{"compound": "Hf1 Mn1 Si1", "space_group": "Pnma", "method": "r²SCAN", "largest magnetic moment from the spin density integrated over an atomic sphere [μ_B]": 3.05, "stabilization energy of the best altermagnetic state over the best competing magnetic state [meV per magnetic atom]": -33}
{"compound": "Hf3Ag2", "space_group": "I4/mmm", "method": "r²SCAN", "modulus of rigidity [GPa]": 49.6, "modulus of elasticity in tension [GPa]": 131, "Poisson ratio (ν)": 0.32, "ρ_calc [g/cm^3]": 12.5, "hydrostatic bulk modulus [GPa]": 119, "Ranganathan–Ostoja-Starzewski anisotropy index": 1.8}
{"compound": "FrIn3Cl8", "space_group": "P-3m1", "method": "r2SCAN+rVV10 shifted to the HSE06 gap", "photon energy at which the direct absorption coefficient reaches 1 μm⁻¹ [eV]": 3.70, "calculated offset of the absorption onset above the band gap [eV]": 0.27, "photon energy at which the direct absorption coefficient reaches 10 μm⁻¹ [eV]": 4.06, "coefficient of direct absorption for 589 nm light [per μm]": 0.00, "photovoltaic efficiency limit of a 0.5 μm film from direct optical transitions [%]": 0.5}
{"compound": "Mg1 P1 Pd2", "space_group": "Pnma", "method": "r²SCAN", "V/N [Å³ per atom]": 15.5}